DFT results

Compound & Symmetry & Case & Theory & Lattice thermal conductivity in its best direction at 300 K by the Boltzmann equation in r2SCAN [W/(m K)] & Lattice thermal conductivity in its worst direction at 300 K by the Boltzmann equation in r2SCAN [W/(m K)] & Ratio of the best direction's lattice thermal conductivity to the worst's at 300 K by the Boltzmann equation in r2SCAN & Mean lattice thermal conductivity with one isotope of each element at 300 K by the Boltzmann equation in r2SCAN [W/(m K)] & Mean width of the phonons, as a share of their frequency, in r2SCAN at 300 K [%] & Share of the lattice thermal conductivity that is tunnelling between modes in r2SCAN at 300 K [%] \\
\hline
OsLa₄Br₄ & C2/c & temperature: 300 & r2SCAN & 0.72 & 0.39 & 1.86 & 0.50 & 4.2 & 28 \\